c-indium(III) oxide, Ti–C defect pair (Ti_In–C_O), defect charge +2, C1 point symmetry by HSE06 at r²SCAN's lattice → bond length C-O (at the defect) 1.365 Å
a-Si₂N₂O whose surface holds 1.7 NH₂, 3.4 OH and 3.4 NH per nm², C atom (in CO; bonded to O, and to N and Si of the surface) of reacted CO (turned into CH2NO (with NH2 from the slab, on Si)), areal coverage of 0.85 per square nanometer by r²SCAN+rVV10 (remark: one small patch, and a learned potential made the glass; the surface is metastable, as it has a lower form; other products may be lower) → bond length C-O 1.23 Å, bond length C-N (to the surface) 1.36 Å, bond length C-Si (to the surface) 1.91 Å, height above the adsorbate-free surface's top heavy atom 0.1 Å
bare α-Al2O3(0001), C atom (in CO; bonded to O, and to Al of the surface) of the adsorbed product of the step CCTBA → CO* + C11H10Co2O5* (CCTBA dissociates at its Co-C bond), coverage 0.73 per nm² by r²SCAN+rVV10 (remark: the product may have lower forms) → bond length C-O 1.12 Å, bond length C-Al (to the surface) 2.13 Å, height above the adsorbate-free surface's top heavy atom 2.3 Å
monoclinic zirconium dioxide, Ca–C defect pair (Ca_Zr–C_O), charge state -2, 3-fold coordinated O site, C1 symmetry by PBEsol at r²SCAN's lattice → bond length C-O (at the defect) 1.508 Å
ordered Hf₀.₅Zr₀.₅O₂ [Pc], La–C defect pair (La_Hf–C_O), polar o-phase, alternating Hf/Zr (001) layers, q = -1, 4-coordinate O site, defect point group C1 by PBEsol at r²SCAN's lattice → bond length C-O (at the defect) 1.528 Å
ferroelectric orthorhombic hafnia, Y–C defect pair (Y_Hf–C_O), charge state 0, 4-fold coordinated O site, C1 symmetry by RPBE at r²SCAN's lattice → bond length C-O (at the defect) 1.466 Å
ZnO(0001) (wurtzite, hydroxylated, 5.6 bridging OH/nm²), C atom (bonded to O, and to O and Zn of the surface) of intact adsorbed CO, areal coverage of 0.92 per square nanometer by r²SCAN+rVV10 (remark: the slab has an unscreened polarization field; a bond of the surface opens) → bond length C-O 1.26 Å, bond length C-O (to the surface) 1.30 Å, bond length C-Zn (to the surface) 2.08 Å, height above the adsorbate-free surface's top heavy atom 0.4 Å
bare 4H-SiC(11-20), C atom (bonded to O and 2 C, and to C of the surface; one of 2 alike) of intact adsorbed acetylacetone (enol), coverage 0.93 per nm² by r²SCAN+rVV10 (remark: at best metastable, as a reacted form is lower) → bond length C-O 1.44 Å, shortest bond length C-C 1.53 Å, longest bond length C-C 1.57 Å, bond length C-C (to the surface) 1.61 Å, height above the adsorbate-free surface's top heavy atom 1.5 Å